[HSE06] interstitial oxygen near the interface of SiO2 with Si0.5Ge0.5(001) pseudomorphically strained to Si, 0.1 Å into the Si0.5Ge0.5 from interface 1, bonded to 2 Si at charge 0, bonded to 2 Si at charge -2 (remark: one site in one model; shallow levels aren't counted): q (E_VBM ≤ E_F ≤ E_CBM, Si0.5Ge0.5) = 0.00 e